| Formula | Symmetry | Functional | Refractive index extrapolated to infinite wavelength | Electronic part of the relative permittivity (εel) | Refractive index at 589 nm | Birefringence in the long-wavelength limit | Birefringence at a wavelength of 589 nm | νd |
|---|---|---|---|---|---|---|---|---|
| lithium astatide (LiAt) | P63mc | r2SCAN shifted to the HSE06 gap with spin–orbit coupling | 1.95 | 3.79 | 2.03 | 0.009 | 0.011 | 15 |